Simulation summary

r2SCAN predicts that Ta3Ag (Pm-3n) has a volume of 17.7 Å³ per atom.

PBEsol predicts that CaRhSiN (P4/nmm) has a volume of 15.4 Å³ per atom.

r2SCAN gives Cd2Hg2ZnSe4S (Cm) a volume of 27.1 Å³ per atom.

r2SCAN predicts that CoTi2Ge (#26) has a volume of 14.7 Å³ per atom.

r2SCAN predicts that PtPd5ScLaSi (#8) has a volume of 17.6 Å³ per atom.

r2SCAN+rVV10 predicts that CrLiSe2 (#166) has a volume of 18.3 Å³ per atom.

r2SCAN+rVV10 gives SnGeAs4Te8 (#12) a volume of 28.5 Å³ per atom.

HSE06 gives Cd4PbTe5 (#44) a volume of 37.6 Å³ per atom.

PBEsol predicts that InTi2S (#160) has a volume of 17.2 Å³ per atom.

HSE06 predicts that Sc2MnNiO6 (P21/c) (remark: not the ground state) has a volume of 9.8 Å³ per atom.

r2SCAN+D3(BJ) gives Mo3W2S4Se6 (#8) a volume of 19.5 Å³ per atom.

PET-OMat-S (machine-learned potential) gives V5NbTa8 (#6) a volume of 16.6 Å³ per atom.

SevenNet-0 (machine-learned potential) gives InAl3N4 (#221) a volume of 9.9 Å³ per atom.

PBEsol gives Cu4Rh2TiAl5 (I4/mmm) a volume of 13.1 Å³ per atom.

PBEsol predicts that TiZrSi2O8 (#82) (remark: doubtful: it relaxed to a cell whose proportions differ from the given one's by over 8%) has a volume of 9.3 Å³ per atom.

MACE-MPA-0 (machine-learned potential) gives AgSb3Te4 (#139) a volume of 30.5 Å³ per atom.

PBEsol predicts that NbZrSi (#62) has a volume of 17.6 Å³ per atom.

TPSS gives AgScKFrCl6 (#216) a volume of 29.0 Å³ per atom.

HSE06 gives MnBa2Si3 (#69) a volume of 26.9 Å³ per atom.

r2SCAN+rVV10 predicts that Nb8In (I4/mmm) has a volume of 18.3 Å³ per atom.

PBEsol gives SrPd3Ag2 (P6/mmm) a volume of 19.0 Å³ per atom.

r2SCAN gives CuTi5 (#65) a volume of 16.2 Å³ per atom.

PET-MAD-S 1.6 (machine-learned potential) predicts that calcium nitride (Ca3N2) (#164) has a volume of 17.3 Å³ per atom.

r2SCAN+D3(BJ) predicts that Zr4Se3Te5 (Pm) has a volume of 29.0 Å³ per atom.

MACE-MPA-0 (machine-learned potential) predicts that Ni2CuPtFe (#6) has a volume of 12.6 Å³ per atom.

PBEsol predicts that RhNaS2 (#164) has a volume of 17.5 Å³ per atom.

BEEF-vdW predicts that SnAg2BeTe3S (#1) has a volume of 29.2 Å³ per atom.

PBEsol gives CoHf3Ge2 (#62) a volume of 17.3 Å³ per atom.

r2SCAN predicts that Ga2AlAsSe3 (Cm) has a volume of 24.6 Å³ per atom.

r2SCAN+rVV10 gives NiCu4Pt2Rh (#139) a volume of 12.6 Å³ per atom.

PBEsol predicts that InZnAgS3 (#1) (remark: doubtful: it relaxed to a cell whose proportions differ from the given one's by over 8%) has a volume of 22.2 Å³ per atom.

vdW-DF-cx gives WTa2HfC4 (#8) a volume of 11.1 Å³ per atom.